Li2Zn3F8 (P4_332, #212) was studied in r2SCAN, where its net magnetic moment μ equals 0.0 Bohr magnetons per atom.
Within r2SCAN, YPd2Al3 (P6/mmm, #191) is found to have a net magnetic moment μ of 0.0 Bohr magnetons per atom.
InVO4-I was studied in HSE06, where its net magnetic moment μ equals 0.0 Bohr magnetons per atom.
La2Pt3Si (Pmm2, #25) was studied in r2SCAN, where its net magnetic moment μ equals 0.0 Bohr magnetons per atom.
HfNb3C4 (Cmmm, #65) was studied in r2SCAN, where its net magnetic moment μ equals 0.0 Bohr magnetons per atom.
Cs2PtI4 (P4/mmm, #123) was studied in r2SCAN+rVV10, where its net magnetic moment μ equals 0.0 Bohr magnetons per atom.
SiSe2 (P4_2/nmc, #137) was studied in r2SCAN+rVV10, where its net magnetic moment μ equals 0.0 Bohr magnetons per atom.
RbYMnWO6 (P2_1, #4) was studied in r2SCAN+U, where its net magnetic moment μ equals 0.0 Bohr magnetons per atom.
Within r2SCAN+rVV10, Rb7O2Br3 (I4/mmm, #139) is found to have a net magnetic moment μ of 0.0 Bohr magnetons per atom.
monoclinic SrAl2O4 was studied in HSE06, where its net magnetic moment μ equals 0.0 Bohr magnetons per atom.
ScNbGe (P4/nmm) was studied in PBEsol, where its net magnetic moment μ equals 0.0 Bohr magnetons per atom.
PbY3N2 (P63/mmc) was studied in r2SCAN, where its net magnetic moment μ equals 0.0 Bohr magnetons per atom.
YSb3Se6 (P2_1/m, #11) was studied in r2SCAN+rVV10, where its net magnetic moment μ equals 0.0 Bohr magnetons per atom.
Within r2SCAN, Cr3BO6 (Pnma, #62) (remark: the magnetic order is undecided) is found to have a net magnetic moment μ of 0.0 Bohr magnetons per atom.
ZrGeO3 (R-3, #148) was studied in r2SCAN+U+rVV10, where its net magnetic moment μ equals 0.0 Bohr magnetons per atom.
Sr3Sn2O7 (Cmcm) was studied in r2SCANh, where its net magnetic moment μ equals 0.0 Bohr magnetons per atom.